Computed values

Mg2SiSe4 in Pnma
functional: r²SCAN+rVV10
crystallographic density Dx: 4.03 g/cm³
decomposition energy ΔEd (compound minus competing phases): -26 meV/atom
cohesive energy per atom: 3.83 eV atom⁻¹

Li2AlSi in F-43m
functional: r2SCAN meta-GGA
crystallographic density Dx: 1.92 g/cm³
cohesive energy per atom: 2.90 eV atom⁻¹
DOS at EF: 0.571 per eV per atom

KBaNiGa in Cmcm
functional: r2SCAN meta-GGA
crystallographic density Dx: 3.20 g/cm³
decomposition energy ΔEd (compound minus competing phases): 32 meV/atom
cohesive energy per atom: 2.84 eV atom⁻¹
DOS at EF: 0.69 per eV per atom

Na2AgSn in F-43m
functional: r2SCAN meta-GGA
crystallographic density Dx: 5.11 g/cm³
decomposition energy ΔEd (compound minus competing phases): 33 meV/atom
cohesive energy per atom: 2.23 eV atom⁻¹
DOS at EF: 0.39 per eV per atom